First-principles data

According to r²SCAN, the (111) surface of orthorhombic Fe3B (Pnma) has a work function of 4.03 eV.
At the r2SCAN+rVV10 level, the (20-1) surface plane of CuH2S4 (C2/m, monoclinic) shows a work function of 4.92 eV.
According to PBEsol, the (100) surface plane of FeB-type YPt (Pnma, orthorhombic) has a work function of 2.57 eV.
According to r²SCAN, the (101) surface plane of W5Ge3 (I4/mcm, tetragonal) has a work function of 4.57 eV.
According to r²SCAN, the (0001) surface plane of Li3Nb4O8 (P-3m1, trigonal) has a work function of 7.00 eV.
As measured, NiSi (Pnma) has a work function of 4.82 eV. At the r²SCAN level, the (111) surface plane of MnP-type NiSi (Pnma, orthorhombic) (spin-unpolarized) shows a work function of 4.73 eV.
According to PBEsol, the (0001) surface plane of TlSnNb2S4 (P-3m1, trigonal) has a work function of 5.98 eV.
According to r²SCAN, the (331) surface plane of LiScPt2 (Fm-3m, cubic) has a work function of 3.94 eV.
According to r²SCAN, the (02-21) surface of Cu2Al2Ge (P-3m1) has a work function of 4.38 eV.
At the r2SCAN+rVV10 level, the (0001) surface of Ge4Te5 (P-3m1) shows a work function of 4.90 eV.
According to r²SCAN, the (100) surface plane of Pd3GeSi2 (P2_1/c, monoclinic) has a work function of 4.70 eV.
According to r²SCAN, the (110) surface plane of NbZnGaAl (I-4m2, tetragonal) has a work function of 4.35 eV.
At the r²SCAN level, the (001) surface plane of Ta8W7Au6 (C2/m, monoclinic) shows a work function of 4.51 eV.
According to r²SCAN, the (011) surface of Ru2RhGe3 (P212121) has a work function of 5.04 eV.
According to r²SCAN, the (10-12) surface plane of Sc2GeSe (P6_3/mmc, hexagonal) has a work function of 3.11 eV.
At the r²SCAN level, the (110) surface plane of SrRhGe3 (Cmmm, orthorhombic) shows a work function of 3.24 eV.